clean TiN(100) surface, bis(ethylcyclopentadienyl)ruthenium adsorbed on a full inhibitor layer of pyridine (bound by pyridine → C5H4N* + ½ H2; 4.5 per nm²), less one molecule per cell,, A = 1.78 nm² per cell
functional: r2SCAN+rVV10
remark: its electronic state is in doubt
d(H_mol···C_inh), shortest: 2.65 Å
precursor Ru height above the top non-hydrogen atom of the undisturbed layer: 3.2 Å
net molecular charge in the adsorbed state (Bader partitioning): 0.01 e